First-principles data

crystal, symmetry, case, theory, remark, result, expt.
LuNiAl₂, Cmcm, -, PBEsol+DMFT, -, largest lasting moment of a d shell in the paramagnet 0.014 μB; largest instantaneous moment of a d shell 0.980 μB; mass enhancement of the quasiparticles 1.044, -
ZrPdPtSiGe, C222, "superlattice, 1/1 stacking", r²SCAN, -, volume 16.5 Å³ per atom, -
MnCrS₄, P-6m2, "superlattice, 1/1 stacking", LDA, -, density of states within about 0.4 eV of the Fermi level 0.362 states/eV per atom; spin polarisation near the Fermi level 58.93 %; largest spin moment on one atom 1.092 μB, -
CuAgAlFeS4, P2, 2 + 2 superlattice, GGA-PBEsol, not the ground state, mean distance from Cu to its 4 nearest neighbours 2.286 Å; mean distance from Ag to its 4 nearest neighbours 2.459 Å, -
VMoWSi₃C₆, P3m1, "superlattice, 2/2 stacking", OFR2, doubtful: it includes the strain energy of another functional's geometry, energy of formation 0.13 eV per atom, -
FeNi₄, I4/m, -, GGA-PBEsol, -, lattice constant a 5.502 Å; lattice constant c 3.480 Å; density 9.161 g/cm³; mean distance to the nearest neighbour 2.457 Å; mean distance from Ni to its 12 nearest neighbours 2.461 Å, "Fe0.2Ni0.8 (alloy, fcc, Fm-3m): density = 8.65 g/cm³ (298 K)"
BeHgSiGeAs₄, I-4, "superlattice, 1/1 stacking", MACE-MPA-0 (machine-learned potential), -, elastic constant C44 36.89 GPa; highest zone-centre vibration of the computed cell 463.4 cm⁻¹; Poisson's ratio (Hill average) 0.315; longitudinal speed of sound in a polycrystal 4.315 km/s; transverse speed of sound in a polycrystal 2.243 km/s; elastic Debye temperature 264.2 K, -
TiCu₂, P6/mmm, -, GGA-PBEsol, -, density of states within about 0.4 eV of the Fermi level 0.714 states/eV per atom, -
Nb₃TaTiMo₂, R3m, "superlattice, 1/1 stacking", BEEF-vdW, -, volume 17.2 Å³ per atom, -
AlGaSnBi₂, P4/mmm, "superlattice, 2/2 stacking", GGA-PBEsol, -, calculated band gap 0.00 eV, -
SrAg₂Pd, Cmcm, -, r²SCAN, -, volume 22.1 Å³ per atom, -
ordered Cr₄In₀.₅Ga₀.₅, P4/m, "superlattice, 1/1 stacking", r2SCAN-L, not the ground state; doubtful, density of states within about 0.4 eV of the Fermi level 0.750 states/eV per atom, -
WSiO4, I41md, -, MS1, -, calculated band gap 0.56 eV, -
YCo₃Ni₂, P6/mmm, -, MS-B86bl, doubtful: it includes the strain energy of another functional's geometry, energy of formation -0.17 eV per atom, -
Hf₄AgHgN₂, P-3m1, "superlattice, 2/2 stacking", GGA-PBEsol, -, density of states within about 0.4 eV of the Fermi level 0.454 states/eV per atom, -
V₄MoWMnFe, Pmm2, "superlattice, 1/1 stacking", HSE, -, density of states within about 0.4 eV of the Fermi level 0.371 states/eV per atom, -